Crystal; Functional; Remark; Result
a-Si0.67Al0.33O1.835; r²SCAN; a learned potential made the glass; static dielectric constant 4.535
amorphous Ta89Hf11 oxide; r²SCAN+rVV10; a learned potential made the glass; "Cahill-Pohl minimum thermal conductivity at 300 K 0.73 W/(m K); Cahill-Pohl minimum thermal conductivity at high temperature 0.78 W/(m K); longitudinal speed of sound 3.88 km/s; transverse speed of sound 2.14 km/s"
Co62P24Si6Y8 metallic glass; r²SCAN; "a learned potential made the glass; this method failed its lab check"; vibrational thermal conductivity at 300 K 0.69 W/(m K)
a-Ta0.69Ti0.31O2.345; r²SCAN+rVV10; a learned potential made the glass; "density 6.767 g/cm³; Young's modulus 96.582 GPa; mean coordination of the cations 5.718; mean bond length 1.956 Å; formation energy -3.104 eV/atom"